{"compound": "AlPS2Se2", "space_group": "#5", "method": "LDA", "bulk modulus B0 [GPa]": 29}
{"compound": "Sr2YInAg2Se6", "space_group": "#8", "method": "PBEsol", "bulk modulus B0 [GPa]": 56}